Compound & Symmetry & System & Functional & Average outward displacement of the defect's nearest neighbors [angstrom] & Maximum displacement of a host atom from its unrelaxed position [angstrom] \\
\hline
ordered MnZr$_{0.5}$Ti$_{0.5}$O$_3$ & R3 & neutral Mn-on-Ti antisite, supercell of 40 atoms & DFT-PBEsol & -0.022 & 0.078 \\
ordered CuAl$_{0.5}$Ga$_{0.5}$O$_2$ & P-3m1 & neutral Ga-on-Al antisite, supercell of 32 atoms & DFT-PBE & 0.058 & 0.059 \\
KLaTi2O6 & P4/mmm & neutral Ti vacancy, 40-atom cell & DFT-PBE & 0.130 & 0.214 \\
AsLiSe$_2$ & C2/m & neutral vacancy on the Se sublattice (6-fold site), supercell of 32 atoms & DFT-r2SCAN & -0.059 & 0.432 \\
RhRu$_3$ & P-6m2 & neutral Rh-on-Ru antisite (next to 12 Ru), supercell of 36 atoms & DFT-r2SCAN & 0.010 & 0.012 \\
LiF & Fm-3m & neutral Li vacancy, 32-atom cell & DFT-PBE & 0.096 & 0.096 \\
hexagonal tungsten carbide & P-6m2 & neutral vacancy on the W sublattice, +0.5% biaxial strain in the (0001) plane, 36-atom supercell & DFT-PBE & 0.103 & 0.117 \\
InN$_3$ScY & Imm2 & neutral Sc-on-In antisite, supercell of 30 atoms & DFT-PBEsol & -0.069 & 0.111 \\
Ba$_2$O$_6$SbSc & P4/mmm & neutral vacancy on the O sublattice (next to 2 Sb), supercell of 40 atoms & DFT-PBE & 0.006 & 0.208 \\
Al$_2$LiNi & Fm-3m & neutral vacancy on the Li sublattice, supercell of 32 atoms & DFT-PBE & -0.108 & 0.108 \\
lanthanum gallate (LaGaO$_3$) & Imma & neutral Ga-on-La antisite, supercell of 30 atoms & DFT-PBEsol & -0.365 & 0.581 \\
ordered Al$_{0.25}$In$_{0.5}$Ga$_{0.25}$As$_{0.5}$Sb$_{0.5}$ & Pmm2 & neutral Al-on-In antisite, supercell of 32 atoms & DFT-PBEsol & -0.127 & 0.132 \\
Nb$_2$Si$_4$TaTi & Pmm2 & neutral vacancy on the Ti sublattice, supercell of 32 atoms & DFT-PBEsol & -0.084 & 0.166 \\
ordered W$_{0.5}$Mo$_{0.5}$S$_{0.5}$Se$_{1.5}$ & P3m1 & neutral vacancy on the S sublattice (next to 3 Mo), supercell of 36 atoms & rev-vdW-DF2 & 0.025 & 0.121 \\
FeIn$_2$MnO$_6$ & P-6m2 & neutral vacancy on the In sublattice, supercell of 30 atoms & DFT-PBE & 0.304 & 0.381 \\
Au$_3$In & Pmmn & neutral vacancy on the In sublattice, supercell of 32 atoms & DFT-PBEsol & -0.059 & 0.106 \\
ordered W$_{0.5}$Mo$_{0.5}$Se$_{1.75}$Te$_{0.25}$ & P3m1 & neutral vacancy on the W sublattice (next to 6 Se), supercell of 36 atoms & PBE+D3(BJ) & -0.011 & 0.040 \\
GeBiSb3Se7 & P3m1 & neutral Se-on-Sb antisite (site 3 of 3), 36-atom cell & r2SCAN+rVV10 & 0.114 & 0.211 \\
ordered Zn$_{0.25}$Cd$_{0.75}$O & P-43m & neutral vacancy on the O sublattice, supercell of 32 atoms & DFT-PBE & -0.098 & 0.404 \\
WMoS4 & P-6m2 & neutral S vacancy (next to 3 Mo), under +2% of biaxial strain in the (0001) plane, 24-atom cell & PBE+D3(BJ) & -0.018 & 0.045 \\
Ba$_3$O$_9$TaTi$_2$ & Cmmm & neutral vacancy on the Ti sublattice, supercell of 30 atoms & DFT-PBEsol & 0.177 & 0.220 \\
ordered Cd$_{0.25}$Hg$_{0.25}$Zn$_{0.5}$S & P3m1 & neutral vacancy on the Zn sublattice (site 1 of 2), +2.4% biaxial strain in the (0001) plane, 32-atom supercell & DFT-PBEsol & 0.013 & 0.247 \\
GaAl3As4 & P2/m & neutral Al-on-As antisite (next to 5 Al and 1 Ga), 32-atom cell & DFT-PBE & 0.144 & 0.324 \\
KCuH3 & I4/mcm & neutral Cu vacancy, 30-atom cell & DFT-r2SCAN & 0.606 & 1.033 \\